Calculated properties

With DFT-PBEsol, we obtain for AuTl$_2$(101) surface (space group I4/mcm, no. 140) (4.4 Å film) a surface energy per unit area of 0.48 J m-2.
With PW91, we obtain for the (100) surface of Li2Au5 (space group C2/m) (9.4 Å film) (remark: doubtful: it includes the strain energy of another functional's geometry) a surface energy per unit area of 0.52 J m-2.
Calculations on Cd$_3$S$_2$Se(11$\bar{2}$0) surface (space group P$\bar{3}$m1, no. 164) (3.9 Å film) with DFT (LDA) (remark: doubtful: it includes the strain energy of another functional's geometry) yield a surface energy per unit area of 0.57 J m-2.
Calculations on Pt$_2$NiCuAl$_5$(11$\bar{2}$0) surface (space group P3m1, no. 156) (8.1 Å film) with DFT (r2SCAN) (remark: doubtful: it includes the strain energy of another functional's geometry) yield a surface energy per unit area of 1.44 J m-2.
Calculations on the (110) surface of CrSi2 (space group I4/mmm) (8.6 Å film) with SevenNet-l3i5 (machine-learned potential) yield a surface energy per unit area of 1.60 J m-2.
With PET-MAD-S 1.6 (machine-learned potential), we obtain for TaNbWC$_3$(110) surface (space group I4mm, no. 107) (8.8 Å film) a surface energy per unit area of 1.17 J m-2.
Calculations on the (100) surface of SnGeO4 (space group Cmmm) (12.9 Å film) with DFT-PBE (remark: doubtful: it includes the strain energy of another functional's geometry) yield a surface energy per unit area of 0.95 J m-2.
Calculations on WMoSi$_4$(100) surface (space group Cmmm, no. 65) (11.4 Å film) with MACE-MPA-0 (machine-learned potential) yield a surface energy per unit area of 2.06 J m-2.
Calculations on Ni$_2$Cu$_3$(001) surface (space group C2/m, no. 12) (4.0 Å film) with PET-OMat-S (machine-learned potential) yield a surface energy per unit area of 2.39 J m-2.
Calculations on ZrTiN$_2$(10$\bar{1}$0) surface (space group R$\bar{3}$m, no. 166) (3.6 Å film) with PET-OMat-S (machine-learned potential) yield a surface energy per unit area of 2.33 J m-2.
With DFT (LDA), we obtain for the (100) surface of In2AlAs3 (space group I-4m2) (4.3 Å film) (remark: doubtful: it includes the strain energy of another functional's geometry) a surface energy per unit area of 0.60 J m-2.
Calculations on the (10-10) surface of wurtzite AlAs (space group P63mc) (10.4 Å film) with PET-OMat-S (machine-learned potential) yield a surface energy per unit area of 0.63 J m-2.
Calculations on HfVO$_4$(010) surface (space group Cmmm, no. 65) (6.6 Å film) with DFT-PBEsol yield a surface energy per unit area of 0.53 J m-2.
Calculations on tungsten mononitride(10$\bar{1}$0) surface (space group P6$_3$/mmc, no. 194) (9.8 Å film) with DFT-PBEsol yield a surface energy per unit area of 2.34 J m-2.
Calculations on rocksalt cadmium(II) selenide(001) surface (8.6 Å film) with DFT-PBEsol (remark: doubtful: it includes the strain energy of another functional's geometry) yield a surface energy per unit area of 0.36 J m-2.
With PW91, we obtain for the (111) surface of Co3Cu (space group Pm-3m) (8.2 Å film) (remark: doubtful: it includes the strain energy of another functional's geometry) a surface energy per unit area of 1.81 J m-2.
Calculations on wurtzite indium monoantimonide(10$\bar{1}$0) surface (11.9 Å film) with WC (remark: doubtful: it includes the strain energy of another functional's geometry) yield a surface energy per unit area of 0.40 J m-2.
With PET-OMat-S (machine-learned potential), we obtain for the (100) surface of Si2CGe (space group Pmn21) (5.2 Å film) a surface energy per unit area of 1.18 J m-2.
Calculations on VReSi4(100) (space group C2/m, #12) (d_slab = 7.7 Å) with PET-OMat-S (machine-learned potential) yield a surface energy per unit area of 2.24 J m-2.
Calculations on B1 hafnium(III) nitride(110) surface (9.6 Å film) with LDA (VWN) (remark: doubtful: it includes the strain energy of another functional's geometry) yield a surface energy per unit area of 3.12 J m-2.
Calculations on SrAgSF(100) surface (space group P4/nmm, no. 129) (6.1 Å film) with PET-OMat-S (machine-learned potential) yield a surface energy per unit area of 0.69 J m-2.
Calculations on BeTa$_2$(101) surface (space group I4/mcm, no. 140) (5.6 Å film) with DFT-PBEsol yield a surface energy per unit area of 3.12 J m-2.
Calculations on VTaO$_4$(100) surface (space group I$\bar{4}$m2, no. 119) (7.7 Å film) with DFT-PBEsol yield a surface energy per unit area of 0.90 J m-2.
Calculations on BaZrO$_2$(11$\bar{2}$0) surface (space group R3m, no. 160) (7.5 Å film) with DFT-PBE yield a surface energy per unit area of 0.07 J m-2.